First-principles data

[DFT-r2SCAN] CdH2Se2O8 (space group P21/c): electron density of states mass = 0.50 m_e, effective density of conduction states at 300 K = 8.9e+18 per cm³, distance to the next conduction band = 0.98 eV, hole mass = 9.1 m_e, hole density of states mass = 11 m_e, effective density of valence states at 300 K = 9.1e+20 per cm³
[r²SCAN+rVV10] CsBiMgTe3 (space group P21/m): electron density of states mass = 0.62 m_e, effective density of conduction states at 300 K = 1.2e+19 per cm³, distance to the next conduction band = 0.35 eV, hole mass = 0.74 m_e, hole density of states mass = 2.1 m_e, effective density of valence states at 300 K = 7.7e+19 per cm³
[DFT-r2SCAN] Rb3HgPd2F9 (space group P-3m1): electron density of states mass = 3.0 m_e, effective density of conduction states at 300 K = 1.3e+20 per cm³, distance to the next conduction band of its spin = 0.39 eV, hole mass = 1.6 m_e, hole density of states mass = 4.2 m_e, effective density of valence states at 300 K = 2.1e+20 per cm³
[r²SCAN+rVV10] C4H8Br4STe (space group P-1): electron density of states mass = 1.9 m_e, effective density of conduction states at 300 K = 6.6e+19 per cm³, distance to the next conduction band = 0.07 eV, hole mass = 1.7 m_e, hole density of states mass = 3.1 m_e, effective density of valence states at 300 K = 1.4e+20 per cm³
[DFT-r2SCAN] LaCuO3 (space group R-3c): electron density of states mass = 4.2 m_e, effective density of conduction states at 300 K = 2.2e+20 per cm³, distance to the next conduction band of its spin = 1.28 eV, hole mass = 0.61 m_e, hole density of states mass = 2.8 m_e, effective density of valence states at 300 K = 1.2e+20 per cm³
[DFT-r2SCAN] TlBeScS3 (space group Cmcm): electron density of states mass = 3.3 m_e, effective density of conduction states at 300 K = 1.5e+20 per cm³, distance to the next conduction band = 0.00 eV, hole mass = 0.61 m_e, hole density of states mass = 0.64 m_e, effective density of valence states at 300 K = 1.3e+19 per cm³
[r²SCAN+rVV10] C14H16O2 (space group P21): electron density of states mass = 7.0 m_e, effective density of conduction states at 300 K = 4.6e+20 per cm³, distance to the next conduction band = 0.11 eV, hole mass = 6.6 m_e, hole density of states mass = 6.9 m_e, effective density of valence states at 300 K = 4.6e+20 per cm³
[r²SCAN+rVV10] C19H16N4S (space group P-1): electron density of states mass = 9.2 m_e, effective density of conduction states at 300 K = 7.1e+20 per cm³, distance to the next conduction band = 0.07 eV, hole mass = 7.9 m_e, hole density of states mass = 6.5 m_e, effective density of valence states at 300 K = 4.2e+20 per cm³
[r²SCAN+rVV10] C15H15F3N2O2S (space group P-1): electron density of states mass = 4.3 m_e, effective density of conduction states at 300 K = 2.3e+20 per cm³, distance to the next conduction band = 0.05 eV, hole mass = 16 m_e, hole density of states mass = 10 m_e, effective density of valence states at 300 K = 7.9e+20 per cm³
[r²SCAN+rVV10] CsKNa2S2 (space group P4mm): electron density of states mass = 0.32 m_e, effective density of conduction states at 300 K = 4.5e+18 per cm³, distance to the next conduction band = 0.69 eV, hole mass = 2.3 m_e, hole density of states mass = 3.5 m_e, effective density of valence states at 300 K = 1.6e+20 per cm³
[DFT-r2SCAN] KTlZnF6 (space group P-31c): electron density of states mass = 0.87 m_e, effective density of conduction states at 300 K = 2e+19 per cm³, distance to the next conduction band = 0.27 eV, hole mass = 23 m_e, hole density of states mass = 23 m_e, effective density of valence states at 300 K = 2.7e+21 per cm³
[DFT-r2SCAN] LaYCu2O2Te2 (space group P4mm): electron density of states mass = 2.2 m_e, effective density of conduction states at 300 K = 8.4e+19 per cm³, distance to the next conduction band = 0.35 eV, hole mass = 0.56 m_e, hole density of states mass = 2.0 m_e, effective density of valence states at 300 K = 7.3e+19 per cm³